Relaxed structures from a DFT study of these cases:
- a 2-atom Nb cluster on bare θ-TaN(0001), ending in Ta
- a single Nb adatom on bare θ-TaN(0001), ending in Ta
- a 3-atom Nb cluster on bare θ-TaN(0001), ending in Ta
- a 4-atom Nb cluster on bare θ-TaN(0001), ending in Ta
- a 5-atom Nb cluster on bare θ-TaN(0001), ending in Ta
- a 6-atom Nb cluster on bare θ-TaN(0001), ending in Ta

They can include metastable forms and reference structures, such as a clean host or a free molecule. Learned potentials proposed many of the starting structures, and made any amorphous part.

A slab (N36NbTa48, net moment 0.9 μB), relaxed in PBEsol with the first 36 atoms held:
85
Lattice="10.1499 0 0 -5.0749 8.79 0 0 0 27.1" pbc="T T F"
Ta 0 0 2
Ta 5.075 0 2
Ta 2.537 1.465 2
Ta 7.612 1.465 2
Ta 0 2.93 2
Ta 5.075 2.93 2
Ta -2.538 4.395 2
Ta 2.537 4.395 2
Ta 0 5.86 2
Ta 5.075 5.86 2
Ta -2.538 7.325 2
Ta 2.537 7.325 2
N 3.383 0 3.44
N 8.458 0 3.44
N 0.846 1.465 3.44
N 5.921 1.465 3.44
N -1.692 2.93 3.44
N 3.383 2.93 3.44
N 0.846 4.395 3.44
N 5.921 4.395 3.44
N -1.692 5.86 3.44
N 3.383 5.86 3.44
N -4.229 7.325 3.44
N 0.846 7.325 3.44
Ta 0 0 4.88
Ta 5.075 0 4.88
Ta 2.537 1.465 4.88
Ta 7.612 1.465 4.88
Ta 0 2.93 4.88
Ta 5.075 2.93 4.88
Ta -2.538 4.395 4.88
Ta 2.537 4.395 4.88
Ta 0 5.86 4.88
Ta 5.075 5.86 4.88
Ta -2.538 7.325 4.88
Ta 2.537 7.325 4.88
N 3.384 0 6.316
N 8.455 0 6.316
N 0.845 1.465 6.317
N 5.92 1.464 6.319
N -1.691 2.929 6.319
N 3.385 2.933 6.316
N 0.846 4.394 6.319
N 5.92 4.396 6.319
N -1.69 5.857 6.316
N 3.384 5.86 6.319
N -4.23 7.325 6.316
N 0.845 7.326 6.319
Ta 10.144 0 7.75
Ta 2.54 1.47 7.75
Ta -2.535 7.321 7.749
Ta 5.072 0 7.763
Ta 7.609 1.466 7.757
Ta 0.001 2.928 7.763
Ta 5.077 2.932 7.757
Ta 2.538 4.398 7.757
Ta 7.613 4.392 7.757
Ta 0.002 5.858 7.757
Ta 5.076 5.863 7.763
Ta 2.534 7.324 7.757
N 8.419 0 9.147
N 3.403 2.964 9.147
N -1.672 5.826 9.146
N 3.386 0 9.166
N 0.844 1.467 9.166
N 5.921 1.466 9.173
N 8.456 2.929 9.173
N 0.847 4.396 9.173
N 5.921 4.394 9.173
N 3.382 5.86 9.173
N 0.846 7.324 9.173
N 5.919 7.323 9.166
Ta 5.075 0 10.645
Ta 10.117 0 10.585
Ta 2.554 1.493 10.585
Ta 7.607 1.46 10.623
Ta 0 2.931 10.645
Ta 5.072 2.937 10.623
Ta -2.531 4.394 10.623
Ta 2.544 4.397 10.623
Ta -0.002 5.854 10.623
Ta 5.075 5.86 10.645
Ta -2.521 7.296 10.584
Ta 2.533 7.33 10.623
Nb -3.379 8.783 12.608

A slab (N36NbTa48, net moment 3.8 μB), relaxed in r2SCAN+rVV10 with the first 36 atoms held:
85
Lattice="10.1499 0 0 -5.0749 8.79 0 0 0 27.1" pbc="T T F"
Ta 0 0 2
Ta 5.075 0 2
Ta 2.537 1.465 2
Ta 7.612 1.465 2
Ta 0 2.93 2
Ta 5.075 2.93 2
Ta -2.538 4.395 2
Ta 2.537 4.395 2
Ta 0 5.86 2
Ta 5.075 5.86 2
Ta -2.538 7.325 2
Ta 2.537 7.325 2
N 3.383 0 3.44
N 8.458 0 3.44
N 0.846 1.465 3.44
N 5.921 1.465 3.44
N -1.692 2.93 3.44
N 3.383 2.93 3.44
N 0.846 4.395 3.44
N 5.921 4.395 3.44
N -1.692 5.86 3.44
N 3.383 5.86 3.44
N -4.229 7.325 3.44
N 0.846 7.325 3.44
Ta 0 0 4.88
Ta 5.075 0 4.88
Ta 2.537 1.465 4.88
Ta 7.612 1.465 4.88
Ta 0 2.93 4.88
Ta 5.075 2.93 4.88
Ta -2.538 4.395 4.88
Ta 2.537 4.395 4.88
Ta 0 5.86 4.88
Ta 5.075 5.86 4.88
Ta -2.538 7.325 4.88
Ta 2.537 7.325 4.88
N 3.385 0 6.322
N 8.456 0 6.322
N 0.845 1.467 6.322
N 5.921 1.464 6.326
N -1.691 2.93 6.326
N 3.384 2.932 6.322
N 0.845 4.395 6.326
N 5.92 4.395 6.326
N -1.691 5.858 6.322
N 3.384 5.86 6.326
N 0.846 7.326 6.326
N 5.92 7.323 6.322
Ta 5.076 0 7.774
Ta 10.147 0 7.76
Ta 2.538 1.467 7.76
Ta 7.611 1.466 7.769
Ta -0.001 2.931 7.773
Ta 5.076 2.93 7.769
Ta 2.537 4.396 7.769
Ta 7.612 4.394 7.769
Ta 0.001 5.86 7.769
Ta 5.074 5.859 7.774
Ta -2.537 7.323 7.76
Ta 2.537 7.324 7.769
N 3.391 0 9.179
N 8.434 0 9.171
N 0.842 1.472 9.179
N 5.924 1.466 9.191
N 8.455 2.933 9.191
N 3.395 2.951 9.171
N 0.845 4.399 9.191
N 5.92 4.391 9.191
N -1.68 5.839 9.171
N 3.38 5.857 9.191
N 0.85 7.324 9.191
N 5.916 7.318 9.179
Ta 10.12 0 10.614
Ta 2.552 1.491 10.614
Ta -2.523 7.299 10.614
Ta 5.08 0 10.669
Ta 7.609 1.463 10.655
Ta -0.003 2.934 10.669
Ta 5.075 2.934 10.655
Ta -2.534 4.393 10.654
Ta 2.541 4.396 10.655
Ta 0 5.856 10.654
Ta 5.072 5.855 10.669
Ta 2.534 7.327 10.655
Nb -3.382 8.789 12.693

A slab (N36NbTa48, net moment 1.3 μB), relaxed in RPBE with the first 36 atoms held:
85
Lattice="10.1499 0 0 -5.0749 8.79 0 0 0 27.1" pbc="T T F"
Ta 0 0 2
Ta 5.075 0 2
Ta 2.537 1.465 2
Ta 7.612 1.465 2
Ta 0 2.93 2
Ta 5.075 2.93 2
Ta -2.538 4.395 2
Ta 2.537 4.395 2
Ta 0 5.86 2
Ta 5.075 5.86 2
Ta -2.538 7.325 2
Ta 2.537 7.325 2
N 3.383 0 3.44
N 8.458 0 3.44
N 0.846 1.465 3.44
N 5.921 1.465 3.44
N -1.692 2.93 3.44
N 3.383 2.93 3.44
N 0.846 4.395 3.44
N 5.921 4.395 3.44
N -1.692 5.86 3.44
N 3.383 5.86 3.44
N -4.229 7.325 3.44
N 0.846 7.325 3.44
Ta 0 0 4.88
Ta 5.075 0 4.88
Ta 2.537 1.465 4.88
Ta 7.612 1.465 4.88
Ta 0 2.93 4.88
Ta 5.075 2.93 4.88
Ta -2.538 4.395 4.88
Ta 2.537 4.395 4.88
Ta 0 5.86 4.88
Ta 5.075 5.86 4.88
Ta -2.538 7.325 4.88
Ta 2.537 7.325 4.88
N 3.384 0 6.345
N 8.456 0 6.344
N 0.845 1.466 6.345
N 5.92 1.464 6.347
N -1.691 2.93 6.347
N 3.384 2.932 6.344
N 0.845 4.394 6.347
N 5.92 4.396 6.347
N -1.691 5.858 6.344
N 3.384 5.86 6.347
N 0.845 7.326 6.347
N 5.92 7.324 6.345
Ta 5.074 0 7.818
Ta 10.147 0 7.805
Ta 2.539 1.468 7.805
Ta 7.611 1.466 7.813
Ta 0 2.929 7.817
Ta 5.076 2.931 7.813
Ta 2.537 4.397 7.813
Ta 7.612 4.393 7.813
Ta 0.001 5.859 7.813
Ta 5.075 5.861 7.818
Ta -2.536 7.322 7.805
Ta 2.536 7.324 7.813
N 3.389 0 9.248
N 8.428 0 9.234
N 0.843 1.47 9.247
N 3.398 2.956 9.234
N -1.677 5.834 9.234
N 5.917 7.319 9.248
N 5.923 1.466 9.258
N 8.456 2.931 9.258
N 0.845 4.397 9.258
N 5.92 4.393 9.258
N 3.381 5.859 9.258
N 0.848 7.324 9.258
Ta 10.12 0 10.702
Ta 2.552 1.491 10.702
Ta 7.609 1.461 10.737
Ta 5.073 2.934 10.737
Ta -2.533 4.394 10.737
Ta 2.542 4.396 10.737
Ta -0.002 5.856 10.737
Ta -2.523 7.299 10.701
Ta 2.534 7.329 10.737
Ta 5.078 0 10.757
Ta -0.002 2.933 10.757
Ta 5.073 5.857 10.758
Nb -3.382 8.788 12.796

A slab (N36Nb2Ta48), relaxed in PBEsol with the first 36 atoms held:
86
Lattice="10.1499 0 0 -5.0749 8.79 0 0 0 27.1" pbc="T T F"
Ta 0 0 2
Ta 5.075 0 2
Ta 2.537 1.465 2
Ta 7.612 1.465 2
Ta 0 2.93 2
Ta 5.075 2.93 2
Ta -2.538 4.395 2
Ta 2.537 4.395 2
Ta 0 5.86 2
Ta 5.075 5.86 2
Ta -2.538 7.325 2
Ta 2.537 7.325 2
N 3.383 0 3.44
N 8.458 0 3.44
N 0.846 1.465 3.44
N 5.921 1.465 3.44
N -1.692 2.93 3.44
N 3.383 2.93 3.44
N 0.846 4.395 3.44
N 5.921 4.395 3.44
N -1.692 5.86 3.44
N 3.383 5.86 3.44
N -4.229 7.325 3.44
N 0.846 7.325 3.44
Ta 0 0 4.88
Ta 5.075 0 4.88
Ta 2.537 1.465 4.88
Ta 7.612 1.465 4.88
Ta 0 2.93 4.88
Ta 5.075 2.93 4.88
Ta -2.538 4.395 4.88
Ta 2.537 4.395 4.88
Ta 0 5.86 4.88
Ta 5.075 5.86 4.88
Ta -2.538 7.325 4.88
Ta 2.537 7.325 4.88
N 3.383 0.001 6.318
N 8.459 0.002 6.319
N 0.845 1.465 6.319
N 5.92 1.465 6.319
N -1.692 2.929 6.318
N 3.384 2.928 6.319
N 0.846 4.394 6.317
N 5.92 4.393 6.317
N -1.692 5.86 6.318
N 3.382 5.86 6.314
N -4.229 7.327 6.317
N 0.845 7.326 6.316
Ta 0 0.001 7.762
Ta 5.074 0.003 7.76
Ta 2.537 1.463 7.76
Ta 7.612 1.467 7.76
Ta -0.001 2.927 7.76
Ta 5.075 2.929 7.762
Ta 2.537 4.391 7.751
Ta 7.609 4.393 7.755
Ta 0.003 5.86 7.751
Ta 5.072 5.86 7.751
Ta -2.541 7.328 7.755
Ta 2.537 7.328 7.751
N 3.355 5.86 9.149
N 3.391 0.015 9.168
N 8.459 0.003 9.17
N 0.844 1.469 9.184
N 5.917 1.461 9.184
N -1.684 2.916 9.168
N 3.383 2.925 9.17
N 0.863 4.371 9.152
N 5.911 4.388 9.172
N -1.696 5.86 9.163
N 0.863 7.349 9.152
N 5.911 7.332 9.172
Ta -0.006 0.016 10.636
Ta 2.54 1.477 10.628
Ta 7.615 1.453 10.628
Ta 0.01 2.947 10.637
Ta 5.068 2.914 10.636
Ta -2.517 4.39 10.623
Ta 2.553 4.384 10.618
Ta 0.016 5.86 10.592
Ta 5.028 5.86 10.584
Ta -2.516 7.329 10.623
Ta 2.553 7.336 10.618
Ta 0.01 8.773 10.637
Nb -1.336 5.858 12.808
Nb 6.527 5.858 12.757

A slab (N36Nb2Ta48, net moment 5.1 μB), relaxed in r2SCAN+rVV10 with the first 36 atoms held:
86
Lattice="10.1499 0 0 -5.0749 8.79 0 0 0 27.1" pbc="T T F"
Ta 0 0 2
Ta 5.075 0 2
Ta 2.537 1.465 2
Ta 7.612 1.465 2
Ta 0 2.93 2
Ta 5.075 2.93 2
Ta -2.538 4.395 2
Ta 2.537 4.395 2
Ta 0 5.86 2
Ta 5.075 5.86 2
Ta -2.538 7.325 2
Ta 2.537 7.325 2
N 3.383 0 3.44
N 8.458 0 3.44
N 0.846 1.465 3.44
N 5.921 1.465 3.44
N -1.692 2.93 3.44
N 3.383 2.93 3.44
N 0.846 4.395 3.44
N 5.921 4.395 3.44
N -1.692 5.86 3.44
N 3.383 5.86 3.44
N -4.229 7.325 3.44
N 0.846 7.325 3.44
Ta 0 0 4.88
Ta 5.075 0 4.88
Ta 2.537 1.465 4.88
Ta 7.612 1.465 4.88
Ta 0 2.93 4.88
Ta 5.075 2.93 4.88
Ta -2.538 4.395 4.88
Ta 2.537 4.395 4.88
Ta 0 5.86 4.88
Ta 5.075 5.86 4.88
Ta -2.538 7.325 4.88
Ta 2.537 7.325 4.88
N 3.383 0.001 6.323
N 8.459 0.002 6.324
N 0.845 1.465 6.325
N 5.92 1.465 6.325
N -1.692 2.929 6.323
N 3.384 2.928 6.325
N 0.846 4.393 6.322
N 5.921 4.393 6.323
N -1.692 5.86 6.323
N 3.382 5.86 6.319
N -4.229 7.327 6.323
N 0.846 7.327 6.322
Ta 0 0 7.773
Ta 5.074 0.003 7.771
Ta 2.537 1.464 7.771
Ta 7.612 1.466 7.771
Ta -0.001 2.927 7.771
Ta 5.075 2.929 7.773
Ta 2.537 4.392 7.764
Ta 7.61 4.393 7.766
Ta 0.002 5.86 7.762
Ta 5.073 5.86 7.762
Ta -2.54 7.327 7.766
Ta 2.537 7.328 7.764
N 3.391 0.015 9.184
N 8.459 0.004 9.188
N 0.843 1.468 9.201
N 5.918 1.462 9.201
N -1.684 2.915 9.184
N 3.384 2.926 9.189
N 0.862 4.372 9.169
N 5.911 4.389 9.189
N -1.697 5.86 9.179
N 3.359 5.86 9.166
N 0.862 7.348 9.169
N 5.912 7.332 9.189
Ta -2.519 4.385 10.648
Ta 0.017 5.861 10.616
Ta 5.023 5.86 10.611
Ta -2.518 7.334 10.648
Ta -0.008 0.018 10.665
Ta 2.541 1.474 10.657
Ta 7.615 1.456 10.657
Ta 0.009 2.947 10.667
Ta 5.067 2.912 10.665
Ta 2.553 4.386 10.651
Ta 2.553 7.334 10.651
Ta 0.008 8.774 10.666
Nb -1.31 5.854 12.845
Nb 6.536 5.857 12.787

A slab (N36Nb2Ta48), relaxed in RPBE with the first 36 atoms held:
86
Lattice="10.1499 0 0 -5.0749 8.79 0 0 0 27.1" pbc="T T F"
Ta 0 0 2
Ta 5.075 0 2
Ta 2.537 1.465 2
Ta 7.612 1.465 2
Ta 0 2.93 2
Ta 5.075 2.93 2
Ta -2.538 4.395 2
Ta 2.537 4.395 2
Ta 0 5.86 2
Ta 5.075 5.86 2
Ta -2.538 7.325 2
Ta 2.537 7.325 2
N 3.383 0 3.44
N 8.458 0 3.44
N 0.846 1.465 3.44
N 5.921 1.465 3.44
N -1.692 2.93 3.44
N 3.383 2.93 3.44
N 0.846 4.395 3.44
N 5.921 4.395 3.44
N -1.692 5.86 3.44
N 3.383 5.86 3.44
N -4.229 7.325 3.44
N 0.846 7.325 3.44
Ta 0 0 4.88
Ta 5.075 0 4.88
Ta 2.537 1.465 4.88
Ta 7.612 1.465 4.88
Ta 0 2.93 4.88
Ta 5.075 2.93 4.88
Ta -2.538 4.395 4.88
Ta 2.537 4.395 4.88
Ta 0 5.86 4.88
Ta 5.075 5.86 4.88
Ta -2.538 7.325 4.88
Ta 2.537 7.325 4.88
N 3.383 0 6.346
N 8.459 0.002 6.347
N 0.845 1.465 6.347
N 5.92 1.465 6.347
N -1.692 2.93 6.346
N 3.384 2.928 6.347
N 0.845 4.394 6.344
N 5.921 4.393 6.345
N -1.692 5.86 6.346
N 3.383 5.86 6.341
N -4.229 7.327 6.345
N 0.845 7.326 6.344
Ta 0.001 0.001 7.816
Ta 5.074 0.002 7.815
Ta 2.537 1.463 7.815
Ta 7.612 1.467 7.815
Ta -0.001 2.928 7.815
Ta 5.075 2.929 7.816
Ta 2.537 4.392 7.805
Ta 7.61 4.393 7.813
Ta 0.002 5.86 7.806
Ta 5.073 5.86 7.806
Ta -2.54 7.327 7.813
Ta 2.537 7.328 7.805
N 0.862 4.374 9.234
N -1.696 5.86 9.25
N 3.358 5.86 9.231
N 0.862 7.346 9.234
N 3.389 0.012 9.253
N 8.459 0.004 9.254
N 0.842 1.468 9.268
N 5.917 1.462 9.268
N 3.384 2.926 9.254
N 8.464 2.918 9.253
N 5.912 4.388 9.255
N 5.912 7.332 9.255
Ta -0.007 0.017 10.748
Ta 2.539 1.475 10.741
Ta 7.614 1.455 10.741
Ta 0.009 2.945 10.75
Ta 5.068 2.913 10.748
Ta -2.518 4.39 10.746
Ta 2.552 4.386 10.73
Ta 0.021 5.86 10.704
Ta 5.03 5.86 10.694
Ta -2.518 7.33 10.746
Ta 2.552 7.335 10.73
Ta 0.009 8.775 10.75
Nb 6.512 5.861 12.935
Nb -1.328 5.861 12.983

A slab (N36Nb3Ta48), relaxed in PBEsol with the first 36 atoms held:
87
Lattice="10.1499 0 0 -5.0749 8.79 0 0 0 27.1" pbc="T T F"
Ta 0 0 2
Ta 5.075 0 2
Ta 2.537 1.465 2
Ta 7.612 1.465 2
Ta 0 2.93 2
Ta 5.075 2.93 2
Ta -2.538 4.395 2
Ta 2.537 4.395 2
Ta 0 5.86 2
Ta 5.075 5.86 2
Ta -2.538 7.325 2
Ta 2.537 7.325 2
N 3.383 0 3.44
N 8.458 0 3.44
N 0.846 1.465 3.44
N 5.921 1.465 3.44
N -1.692 2.93 3.44
N 3.383 2.93 3.44
N 0.846 4.395 3.44
N 5.921 4.395 3.44
N -1.692 5.86 3.44
N 3.383 5.86 3.44
N -4.229 7.325 3.44
N 0.846 7.325 3.44
Ta 0 0 4.88
Ta 5.075 0 4.88
Ta 2.537 1.465 4.88
Ta 7.612 1.465 4.88
Ta 0 2.93 4.88
Ta 5.075 2.93 4.88
Ta -2.538 4.395 4.88
Ta 2.537 4.395 4.88
Ta 0 5.86 4.88
Ta 5.075 5.86 4.88
Ta -2.538 7.325 4.88
Ta 2.537 7.325 4.88
N 3.381 0.003 6.315
N 8.46 0 6.316
N 0.846 1.468 6.319
N 5.921 1.466 6.313
N -1.691 2.929 6.316
N 3.381 2.931 6.319
N 0.846 4.395 6.317
N 5.92 4.393 6.317
N -1.692 5.858 6.316
N 3.384 5.859 6.316
N 0.848 7.324 6.316
N 5.919 7.325 6.313
Ta 5.074 0.004 7.746
Ta -2.541 7.328 7.747
Ta 0.001 0.001 7.757
Ta 2.536 1.468 7.764
Ta 7.614 1.466 7.757
Ta 0.002 2.932 7.763
Ta 5.073 2.93 7.757
Ta 2.534 4.394 7.763
Ta 7.611 4.391 7.755
Ta 0 5.86 7.753
Ta 5.073 5.859 7.757
Ta 2.542 7.324 7.754
N 0.856 7.336 9.15
N 3.375 0.013 9.164
N 8.477 0.015 9.158
N 0.843 1.474 9.181
N 5.934 1.483 9.156
N 3.377 2.937 9.182
N 8.468 2.903 9.168
N 0.849 4.389 9.173
N 5.898 4.386 9.158
N 3.402 5.838 9.168
N -1.707 5.857 9.15
N 5.898 7.322 9.156
Ta 0.025 0.008 10.628
Ta 5.094 0.015 10.598
Ta 7.626 1.424 10.634
Ta 2.521 1.493 10.648
Ta -0.024 2.937 10.637
Ta 5.055 2.911 10.629
Ta 2.543 4.418 10.637
Ta 7.593 4.381 10.612
Ta 5.103 5.828 10.634
Ta -0.018 5.891 10.641
Ta -2.559 7.316 10.6
Ta 2.559 7.334 10.611
Nb -1.642 5.628 12.788
Nb 1.027 7.168 12.787
Nb -1.302 8.127 12.849

A slab (N36Nb3Ta48), relaxed in PBEsol with the first 36 atoms held:
87
Lattice="10.1499 0 0 -5.0749 8.79 0 0 0 27.1" pbc="T T F"
Ta 0 0 2
Ta 5.075 0 2
Ta 2.537 1.465 2
Ta 7.612 1.465 2
Ta 0 2.93 2
Ta 5.075 2.93 2
Ta -2.538 4.395 2
Ta 2.537 4.395 2
Ta 0 5.86 2
Ta 5.075 5.86 2
Ta -2.538 7.325 2
Ta 2.537 7.325 2
N 3.383 0 3.44
N 8.458 0 3.44
N 0.846 1.465 3.44
N 5.921 1.465 3.44
N -1.692 2.93 3.44
N 3.383 2.93 3.44
N 0.846 4.395 3.44
N 5.921 4.395 3.44
N -1.692 5.86 3.44
N 3.383 5.86 3.44
N -4.229 7.325 3.44
N 0.846 7.325 3.44
Ta 0 0 4.88
Ta 5.075 0 4.88
Ta 2.537 1.465 4.88
Ta 7.612 1.465 4.88
Ta 0 2.93 4.88
Ta 5.075 2.93 4.88
Ta -2.538 4.395 4.88
Ta 2.537 4.395 4.88
Ta 0 5.86 4.88
Ta 5.075 5.86 4.88
Ta -2.538 7.325 4.88
Ta 2.537 7.325 4.88
N 3.385 0 6.316
N 8.456 0.003 6.315
N 0.846 1.467 6.313
N 5.921 1.468 6.319
N 3.384 2.929 6.316
N 8.456 2.931 6.319
N 0.845 4.393 6.316
N 5.921 4.395 6.317
N -1.692 5.859 6.316
N 3.383 5.858 6.316
N -4.227 7.324 6.316
N 0.844 7.325 6.313
Ta -0.001 0.004 7.746
Ta 2.534 7.328 7.746
Ta 5.076 0.001 7.757
Ta 2.539 1.466 7.757
Ta 7.611 1.468 7.764
Ta -0.002 2.93 7.757
Ta 5.077 2.932 7.763
Ta 2.536 4.391 7.755
Ta 7.609 4.394 7.763
Ta -0.002 5.859 7.757
Ta 5.075 5.86 7.754
Ta -2.533 7.324 7.755
N 3.402 0.015 9.158
N 8.45 0.013 9.163
N 0.859 1.483 9.155
N 5.917 1.474 9.182
N 3.393 2.903 9.168
N 8.452 2.937 9.182
N 0.823 4.386 9.158
N 5.924 4.39 9.173
N -1.673 5.838 9.168
N 3.369 5.856 9.15
N -4.219 7.336 9.15
N 0.824 7.322 9.155
Ta 0.018 0.015 10.597
Ta 5.101 0.007 10.629
Ta 2.551 1.422 10.634
Ta 7.596 1.494 10.648
Ta -0.02 2.911 10.629
Ta 5.051 2.937 10.637
Ta -2.532 4.42 10.637
Ta 2.519 4.382 10.612
Ta 0.03 5.827 10.634
Ta 5.056 5.892 10.642
Ta -2.517 7.334 10.612
Ta 2.515 7.317 10.597
Nb 3.422 5.635 12.786
Nb -4.054 7.181 12.787
Nb 3.763 8.133 12.849

A slab (N36Nb3Ta48, net moment 4.1 μB), relaxed in r2SCAN+rVV10 with the first 36 atoms held:
87
Lattice="10.1499 0 0 -5.0749 8.79 0 0 0 27.1" pbc="T T F"
Ta 0 0 2
Ta 5.075 0 2
Ta 2.537 1.465 2
Ta 7.612 1.465 2
Ta 0 2.93 2
Ta 5.075 2.93 2
Ta -2.538 4.395 2
Ta 2.537 4.395 2
Ta 0 5.86 2
Ta 5.075 5.86 2
Ta -2.538 7.325 2
Ta 2.537 7.325 2
N 3.383 0 3.44
N 8.458 0 3.44
N 0.846 1.465 3.44
N 5.921 1.465 3.44
N -1.692 2.93 3.44
N 3.383 2.93 3.44
N 0.846 4.395 3.44
N 5.921 4.395 3.44
N -1.692 5.86 3.44
N 3.383 5.86 3.44
N -4.229 7.325 3.44
N 0.846 7.325 3.44
Ta 0 0 4.88
Ta 5.075 0 4.88
Ta 2.537 1.465 4.88
Ta 7.612 1.465 4.88
Ta 0 2.93 4.88
Ta 5.075 2.93 4.88
Ta -2.538 4.395 4.88
Ta 2.537 4.395 4.88
Ta 0 5.86 4.88
Ta 5.075 5.86 4.88
Ta -2.538 7.325 4.88
Ta 2.537 7.325 4.88
N 3.385 0.001 6.322
N 8.456 0.003 6.322
N 0.846 1.466 6.319
N 5.921 1.467 6.324
N 3.384 2.929 6.322
N 8.456 2.931 6.325
N 0.844 4.394 6.322
N 5.921 4.394 6.322
N -1.691 5.859 6.322
N 3.382 5.859 6.32
N -4.228 7.325 6.32
N 0.844 7.325 6.319
Ta -0.001 0.004 7.76
Ta 5.076 0.002 7.769
Ta 2.54 1.466 7.768
Ta 7.611 1.467 7.776
Ta -0.002 2.93 7.769
Ta 5.077 2.931 7.775
Ta 2.536 4.391 7.764
Ta 7.61 4.394 7.775
Ta -0.003 5.859 7.768
Ta 5.075 5.86 7.762
Ta -2.534 7.324 7.764
Ta 2.535 7.328 7.76
N 3.4 0.018 9.175
N 8.452 0.011 9.183
N 0.858 1.483 9.175
N 5.918 1.474 9.199
N 3.392 2.907 9.185
N 8.452 2.937 9.199
N 0.822 4.389 9.175
N 5.925 4.388 9.187
N -1.676 5.841 9.185
N 3.369 5.856 9.164
N -4.219 7.336 9.164
N 0.824 7.323 9.175
Ta 0.023 0.012 10.633
Ta 2.512 4.381 10.634
Ta -2.513 7.34 10.634
Ta 2.515 7.311 10.633
Ta 5.105 0.007 10.66
Ta 2.549 1.429 10.661
Ta 7.598 1.489 10.678
Ta -0.022 2.908 10.66
Ta 5.054 2.937 10.669
Ta -2.533 4.417 10.669
Ta 0.025 5.832 10.661
Ta 5.058 5.889 10.654
Nb 3.511 5.554 12.83
Nb -4.028 7.062 12.83
Nb 3.753 8.149 12.872

A slab (N36Nb3Ta48), relaxed in RPBE with the first 36 atoms held:
87
Lattice="10.1499 0 0 -5.0749 8.79 0 0 0 27.1" pbc="T T F"
Ta 0 0 2
Ta 5.075 0 2
Ta 2.537 1.465 2
Ta 7.612 1.465 2
Ta 0 2.93 2
Ta 5.075 2.93 2
Ta -2.538 4.395 2
Ta 2.537 4.395 2
Ta 0 5.86 2
Ta 5.075 5.86 2
Ta -2.538 7.325 2
Ta 2.537 7.325 2
N 3.383 0 3.44
N 8.458 0 3.44
N 0.846 1.465 3.44
N 5.921 1.465 3.44
N -1.692 2.93 3.44
N 3.383 2.93 3.44
N 0.846 4.395 3.44
N 5.921 4.395 3.44
N -1.692 5.86 3.44
N 3.383 5.86 3.44
N -4.229 7.325 3.44
N 0.846 7.325 3.44
Ta 0 0 4.88
Ta 5.075 0 4.88
Ta 2.537 1.465 4.88
Ta 7.612 1.465 4.88
Ta 0 2.93 4.88
Ta 5.075 2.93 4.88
Ta -2.538 4.395 4.88
Ta 2.537 4.395 4.88
Ta 0 5.86 4.88
Ta 5.075 5.86 4.88
Ta -2.538 7.325 4.88
Ta 2.537 7.325 4.88
N 3.385 0 6.344
N 8.456 0.003 6.343
N 0.846 1.466 6.341
N 5.92 1.467 6.347
N 3.384 2.929 6.344
N 8.456 2.931 6.347
N 0.845 4.394 6.344
N 5.92 4.395 6.345
N -1.692 5.859 6.344
N 3.383 5.858 6.344
N -4.228 7.324 6.344
N 0.845 7.325 6.341
Ta -0.001 0.003 7.804
Ta 5.076 0.001 7.811
Ta 2.539 1.466 7.811
Ta 7.611 1.467 7.818
Ta -0.002 2.929 7.811
Ta 5.076 2.932 7.818
Ta 2.537 4.391 7.81
Ta 7.609 4.395 7.818
Ta -0.002 5.859 7.811
Ta 5.074 5.86 7.812
Ta -2.534 7.324 7.81
Ta 2.536 7.327 7.804
N 3.401 0.013 9.241
N 8.45 0.013 9.249
N 0.856 1.48 9.24
N 0.825 4.386 9.241
N 3.37 5.856 9.239
N -4.219 7.334 9.239
N 0.828 7.323 9.24
N 5.918 1.474 9.265
N 3.391 2.905 9.251
N 8.452 2.937 9.265
N 5.922 4.393 9.257
N -1.674 5.841 9.251
Ta 0.017 0.016 10.715
Ta 5.099 0.007 10.742
Ta 2.549 1.426 10.747
Ta -0.019 2.913 10.742
Ta 5.053 2.936 10.749
Ta -2.532 4.417 10.749
Ta 2.518 4.377 10.723
Ta 0.028 5.831 10.747
Ta -2.512 7.333 10.723
Ta 2.515 7.318 10.715
Ta 7.594 1.496 10.755
Ta 5.059 5.888 10.767
Nb 3.411 5.623 12.962
Nb -4.038 7.184 12.962
Nb 3.752 8.151 13.026
